Crystal, Space group, Functional, Remark, Energy of formation [eV/atom]
In3Al2GaP3As3, Cm, PET-OMAD-S (machine-learned potential), -, -0.28
magnesium indium aluminum oxide (MgInAlO4), "R3m, rhombohedral", PBE+D3(BJ), doubtful: it includes the strain energy of another functional's geometry, -2.47
potassium thioantimonate (K3SbS4), "I-43m, cubic", DFT (r2SCAN), -, -1.08
Bi2Sb2SeTe5, "R3m, rhombohedral", DFT (LDA), doubtful: it includes the strain energy of another functional's geometry, -0.19
C2SiTa, "P3m1, trigonal", DFT (r2SCAN), doubtful: it includes the strain energy of another functional's geometry, -0.08
Ge3O9Sb2, "P63/m, hexagonal", DFT (LDA), -, -1.71
TeSe7, Pm-3m, DFT-PBEsol, -, 0.10
PdNi7Ge4Si4, Pm, DFT (r2SCAN), -, -0.36
InGa3Te2Se2, P3m1, PBE+D3(BJ), -, -0.40
CCaFKO3, "P-6m2, hexagonal", SevenNet-l3i5 (machine-learned potential), -, -2.47
In2GaAlSbAs3, Cm, DFT-PBEsol, -, -0.18
intermetallic PtNi2Al3, "Cmmm, orthorhombic", DFT-PBE, doubtful: it includes the strain energy of another functional's geometry, -0.72
LaNi2Pt3, Cmmm, optB88-vdW, -, -0.66
Al2AsGa2Sb3, "Pm, monoclinic", PET-MAD-S 1.6+D3(BJ) (machine-learned potential), -, -0.27
GePd4Si3, "Pm, monoclinic", DFT-PBEsol, -, -0.59
intermetallic AgCuIn4, "I422, tetragonal", vdW-DF-cx, doubtful: it includes the strain energy of another functional's geometry, 0.02